Computed values

* polar orthorhombic HfO2 with Ti substituting for 12.5% of the cations, (001)-oriented film, ε = 0% (biaxial), one Hf28Ti4O64 special quasirandom structure, monodomain, x1 along the long cell axis, x3 along P referenced to fluorite: GGA-PBEsol (remark: not checked against measurements) piezoelectric constant e33 -1.81 C/m², piezoelectric constant e31 -2.95 C/m², piezoelectric constant e32 -2.05 C/m², piezoelectric constant e15 -0.52 C/m², piezoelectric constant e24 0.73 C/m²
* wurtzite AlN with Mg on 8.33% of the cation sites and Zr on 8.33% of the cation sites, (0001) film at -2% biaxial strain, one quasi-random Al40Mg4Zr4N48 cell, single domain: LDA (remark: not checked against measurements) piezoelectric constant e33 1.63 C/m², piezoelectric constant e31 -0.83 C/m², piezoelectric constant e15 -0.53 C/m², piezoelectric constant e31,f of a clamped film -1.42 C/m²